Simulation summary

Cr2MgO4 [Cmc21, #36], -1% axial strain in the [001] direction | PBE | lattice constant a 2.919 Å | lattice constant b 9.432 Å | lattice constant c 9.666 Å | density 4.799 g/cm³ | mean distance to the nearest neighbour 1.990 Å | shortest distance from O to its first shell of neighbours 1.958 Å; vs lab value: unstrained Cr2MgO4 (spinel, Fd-3m): density 4.43 g/cm³ (given as specific gravity)
TiS2, sheet | PET-MAD-S 1.6 (machine-learned potential) (remark: without LO-TO splitting) | highest zone-center phonon 402 cm⁻¹